DFT results

With r2SCAN, we obtain for CoAuCu<sub>4</sub>Sn<sub>6</sub> (P-3m1) a mean atomic volume of 19 Å³ per atom.
Calculations on tetragonal perovskite BaTiO<sub>3</sub> (+3.6% shear strain between [100] and [001]) with AK13 yield a calculated lowest direct bandgap of 2.811 eV. Experimentally, unstrained BaTiO3 (tetragonal, P4mm) has a smallest direct gap of 3.13 eV (single crystal, 298 K, from k^2 extrapolation, optical absorption edge).
With r2SCAN, we obtain for Cd<sub>4</sub>MgHgBe<sub>2</sub>Te<sub>8</sub> (Imm2) (+2.4% shear strain between [001] and [010]) a calculated E<sub>g</sub> of 1.3 eV.
Calculations on Mo2TiS6 (P-31m) (on the lattice of Hf2TiS6) with HSEsol yield a net magnetic moment μ of 0.1 Bohr magnetons per atom.
Calculations on Ta<sub>4</sub>NbC<sub>4</sub> (I4/m) with PBEsol yield a ΔH<sub>f</sub> of -0.7 eV atom⁻¹.
With PBEsol, we obtain for Nb<sub>6</sub>V<sub>7</sub> (R-3m) an electronic density of states near the Fermi level (within about 0.4 eV) of 1.092 states/eV per atom.
With PBEsol, we obtain for Ag<sub>3</sub>PO<sub>4</sub> (P-43m) an electronic density of states near the Fermi level (within about 0.2 eV) of 0.102 states/eV per atom.
Calculations on Zn<sub>3</sub>N<sub>2</sub> (I4/mmm) (on the lattice of Mn3N2) with PBEsol yield an electronic density of states near the Fermi level (within about 0.2 eV) of 0.257 states/eV per atom.
With MGGAC, we obtain for MnWN<sub>2</sub> (P6<sub>3</sub>/mmc) (remark: doubtful) a spin polarization ratio near the Fermi energy of 5.25 %.
Calculations on Sc<sub>3</sub>Hf<sub>2</sub>TaIr<sub>6</sub> (Cmmm) with PBEsol yield a Debye temperature derived from elastic moduli of 296.7 K.
With PBEsol+U, we obtain for Li<sub>14</sub>Mn<sub>2</sub>O<sub>9</sub> (P-3) (+3% biaxial strain in the (0001) plane) a maximum local spin moment of 4.473 Bohr magnetons.
Calculations on Al3S4 (P-43m) with HSE06 yield a calculated E<sub>g</sub> of 0.0 eV.
With optB88-vdW, we obtain for Ce<sub>2</sub>N<sub>2</sub>Cl<sub>5</sub> (Cmmm) (at 3 GPa) (remark: doubtful: the run may have ended in a false, metastable or unconverged electronic or spin state) an electronic density of states near the Fermi level (within about 0.2 eV) of 1.746 states/eV per atom.
With SevenNet-0+D3(BJ) (machine-learned potential), we obtain for C8H18N2Se4 (C2/m) (remark: doubtful: it relaxed to a cell whose proportions differ from the given one's by over 8%) a G<sub>H</sub> of 4.49 GPa, an E<sub>Hill</sub> of 12.06 GPa and a ν (Hill average) of 0.342.
With GW (G₀W₀@PBEsol), we obtain for In4SiS4 (Cc) (+2% uniaxial strain along [010]) a calculated lowest direct bandgap of 1.021 eV.
Calculations on C<sub>4</sub>Cl<sub>3</sub>CoO<sub>4</sub>Ge (R3) (at 1.5 GPa) with optB88-vdW yield a calculated E<sub>g</sub> of 2.7 eV.
With HSE06, we obtain for elpasolite Cs<sub>2</sub>KGaF<sub>6</sub> (+3% uniaxial strain along [001], other dimensions held) a calculated lowest direct bandgap of 8.295 eV, a strain energy of 2.450 meV atom⁻¹ and a uniaxial stress (+ tensile, − compressive) of 1.632 GPa.
Calculations on Cs<sub>2</sub>PtC<sub>6</sub>N<sub>6</sub> (P-31m) with HSE06 (remark: doubtful) yield an average electron effective mass of 4.65 mₑ.
With HSE06, we obtain for Fe<sub>5</sub>SbAs<sub>3</sub> (Imm2) a net magnetic moment μ of 1.4 Bohr magnetons per atom.
With HSE06, we obtain for Ca<sub>2</sub>SiTe<sub>4</sub> (Imma) (Imma order with 46% unlike pairs) an electronic density of states near the Fermi level (within about 0.4 eV) of 0.297 states/eV per atom.
Calculations on BaFeO<sub>2</sub>H (P4/mmm) (spins 120° spiral) with PBEsol yield an electronic density of states near the Fermi level (within about 0.4 eV) of 0.361 states/eV per atom and a maximum local spin moment of 2.638 Bohr magnetons.
With PET-OMAD-S (machine-learned potential), we obtain for CdSn<sub>4</sub>Se<sub>5</sub> (I4/m) a bulk modulus of 54 GPa.
Calculations on HfPd<sub>2</sub>Te<sub>3</sub>Se<sub>3</sub> (P3m1) with PBEsol yield a mean atomic volume of 24 Å³ per atom.
With WC, we obtain for MoF<sub>3</sub> (Pm-3m) a maximum local spin moment of 2.005 Bohr magnetons. Experiment gives MoF3 (rhombohedral VF3 type, R-3c) an ordered moment of 3 μB (for Mo, approximate, neutron diffraction).
With PBEsol, we obtain for Sn<sub>5</sub>Si<sub>3</sub>Ge<sub>2</sub> (Cm) an electronic density of states near the Fermi level (within about 0.2 eV) of 0.069 states/eV per atom.
Calculations on NiZrO<sub>3</sub> (R-3) with GAM yield a calculated E<sub>g</sub> of 1.0 eV.
With PBEsol, we obtain for Cd3Hg2Se4Te (R3m) a lowest zone-centre optic mode frequency (negative when imaginary) of 18.59 cm-1.
Calculations on Hg<sub>3</sub>ZnS<sub>2</sub>Te<sub>2</sub> (P3m1) with PBEsol (remark: doubtful) yield a mean atomic volume of 28 Å³ per atom.
Calculations on trigonal Zn₆SSeTe₄ (P3m1, trigonal) with MACE-MPA-0 (machine-learned potential) (remark: without LO-TO splitting) yield a maximum zone-center phonon frequency (no LO-TO splitting) of 269 cm-1.
Calculations on CoAlY (Pnma) with PET-OMat-S (machine-learned potential) yield a mean atomic volume of 18 Å³ per atom.
With r2SCAN, we obtain for LiP<sub>3</sub>O<sub>8</sub> (C2/m) a calculated lowest direct bandgap of 5.492 eV.
With PBEsol, we obtain for BeAs<sub>2</sub> (C2/c) (at 8 GPa) (remark: doubtful: the gap is so narrow that the bands may be inverted) an average electron effective mass of 0.36 mₑ.